Calculations on an Al_{Ge} center in α-quartz germanium oxide (P3121) (charge 0, spin 1/2, about C1 symmetry, nucleus: Ge with 4 O at 1.72 to 1.82 Å, 1.82 Å from the atom with the most spin) with PBEsol on HSE06 geometries (remark: HSE06, which gave the structure, may spread the hole too far) yield a nuclear quadrupole coupling constant C_Q of ⁷³Ge of -25.4 MHz and a spin density integrated over the atom's Voronoi cell of -0.005 electrons. With harmonic transition-state theory on r2SCAN+rVV10//rev-vdW-DF2, we obtain for HBr* dissociation to Br* + H* on Si-terminated tetragonal WSi2(112) at a preadsorbed Br density of 6.4 nm⁻² (A = 1.24 nm²) (remark: the same calculation in rev-vdW-DF2 missed its lab check on clean surfaces' barriers; the surface itself rearranges; the layer has a lower arrangement that the search missed) a log10 of the forward rate coefficient in s⁻¹ at 200 °C of 7.6, a log10 of the forward rate coefficient in s⁻¹ at 300 °C of 8.4 and a log10 of the forward rate coefficient in s⁻¹ at 400 °C of 9.0. With HSE06 ΔSCF on r2SCAN geometries, we obtain for an In atom (with a share of the trapped electrons; neighbours O at 2.21, 2.26, 2.50 and 2.52 Å; nearest metal In at 2.91 Å; 2.82 Å from the defect) at interstitial H (charge -1; as a hydroxyl; nearest metals Ga at 2.3 Å, Ga at 2.3 Å, Ga at 2.7 Å, In at 2.8 Å and In at 2.9 Å) in amorphous In-Ga-Zn oxide (In:Ga:Zn = 2:3:1) (remark: not checked against measurements; a learned potential made the glass; metals trap two of the electrons, and in HSE06 such forms are almost never as stable as charge +1; without the cell's charged background, about 0.2 eV higher per unit of positive charge) an In 3d XPS binding energy shift vs. the mean over In atoms in the defect-free film of -0.35 eV. Calculations on platinum replacing niobium at the pure screw (1/2)⟨111⟩ dislocation in Nb (niobium metal) (Im-3m) (Burgers vector b = 1/2⟨111⟩, ξ = ⟨111⟩, linear defect density of 1 per 8.5 Å) with RPBE on PBEsol geometries (remark: the same calculation in r2SCAN missed its lab check in other metals; only the best place tried, as it's hardly bound or is repelled) yield a defect–dislocation binding energy, positive for attraction of -0.08 eV. Calculations on the short-circuited CoSi2/o-Hf0.5Zr0.5O2/CoSi2 heterostructure (polar Pca2_1 phase, Si-terminated electrodes, all layers (001)-oriented) (8 cation planes thick, ordered alloy, fluorite-type CoSi2 strained to fit the film, abrupt single-domain model, polarization counted from cubic fluorite, with 1/2 O removed for each outermost cation at its top interface) with PBEsol with a finer k-mesh on r2SCAN+rVV10 geometries (remark: not checked against measurements; the electrode is strained by up to 5.1%) yield an energy per unit area for upward polarization relative to downward of 0.16 J/m^2. Calculations on the adsorbed product of the step Ti(NMe2)4 → Ti(NMe2)3* + NMe2* on clean Ir(111) surface (adsorbate coverage of 0.98 per nm²) with r2SCAN on r2SCAN+rVV10 geometries (remark: the product may have lower forms) yield a work function after adsorption of 3.30 eV. With r2SCAN meta-GGA, we obtain for C diffusion along the coincidence interface of Mo(110) with TiN(001) (12:10 coincidence cell, rotation angle 26.2°, TiN strained by -1.9% and -4.1%) (remark: this method missed its lab check; an idealized interface) an E_a along [-111], with any defect formation energy included of 2.28 eV, an E_a along [1-12], with any defect formation energy included of 2.32 eV, an activation energy difference relative to bulk diffusion, along the easiest direction of 0.96 eV and a lowest grain-boundary diffusion activation energy relative to bulk, including the segregation energy of -1.71 eV. With harmonic transition-state theory on optB88-vdW//rev-vdW-DF2, we obtain for the reaction Ru(acac)2(CO)2* → Ru(acac)(CO)2* + acac* on Al-terminated RuAl(100) (acac: acetylacetonate) (remark: the same calculation in rev-vdW-DF2 missed its lab check on barriers; the barrier may be far too high, as the path may not begin at the reactant's lowest pose) a log10 of the forward rate coefficient in s⁻¹ at 200 °C of 2.0, a log10 of the forward rate coefficient in s⁻¹ at 300 °C of 3.9 and a log10 of the forward rate coefficient in s⁻¹ at 400 °C of 5.3. With r2SCAN+rVV10, we obtain for a ferroelectric o-phase (Pca21) ZrO2 (001) layer between two grounded Mo (110) contacts (8 cation planes thick, bcc Mo strained to fit the film, abrupt single-domain model, polarization counted from cubic fluorite, with 1 O removed for each outermost cation at its top interface, polarized away from the top interface, at the interface that the polarization points away from) (remark: not checked against measurements) a N_contacts/A for Zr(film)–Mo(electrode) of 30.0 per nm², a closest Zr(film)···Mo(electrode) contact of 2.75 Å and a mean contact distance d(Zr_film–Mo_electrode) of 3.34 Å. With HSE06 hybrid DFT, we obtain for the (N_{O}–Y_{Zr}) defect complex in baddeleyite (zirconium oxide) (charge -1, spin 1/2, on the O site with 4 Zr at a mean 2.21 Å, about C1 symmetry, nucleus: Y with 6 O at 2.15 to 2.34 Å and 1 N at 2.46 Å, part of the defect, 2.46 Å from the atom with the most spin) (remark: this charge is never the stable one) a spin density integrated over the atom's Voronoi cell of 0.032 electrons, a spin-up minus spin-down s occupation in the atom's PAW sphere of 0.002 electrons, a p-orbital spin population in the atom's PAW sphere of 0.026 electrons, an atomic d spin population ρ_d (PAW sphere) of 0.029 electrons and a f-orbital spin population in the atom's PAW sphere of 0.007 electrons. Calculations on the (Si_{Al}–Zn_{Al}) defect complex in 2H-aluminium nitride (charge +1, spin 1/2, about C1 symmetry, nucleus: N with 3 Al at 1.84 to 1.89 Å and 1 Zn at 1.95 Å, 3.28 Å from the atom with the most spin) with HSE06 hybrid DFT yield a smallest-magnitude principal value of the ¹⁴N hyperfine tensor of -0.96 MHz, a nitrogen-14 hyperfine interaction tensor eigenvalue with the middle absolute value of -1.02 MHz, an A(¹⁴N) principal value (largest in magnitude) of 8.59 MHz and a core contribution to A_iso(¹⁴N) of -3.09 MHz. With r2SCAN meta-GGA, we obtain for the molecular O2 interstitial defect in amorphous GaZnO (Ga/Zn = 2/1) (void-adjacent site where it sits as triplet O2 in charge state 0, neither O bonded to a metal) (remark: a learned potential made the glass; not checked against measurements, and a related check on crystals missed; one site in one model) an effective electron correlation energy (U) of -0.29 eV.